Task: estimate the rev-vdW-DF2 result for CH3OH on acac-precovered Rh(111) (1.3 acac/nm²) (1.57 nm² cell, acac: acetylacetonate).
Answer: shortest bond from adsorbate O to surface Rh 2.23 Å, C-H bond length within the adsorbate 1.10 Å, C-O bond length within the adsorbate 1.44 Å and O-H bond length within the adsorbate 0.99 Å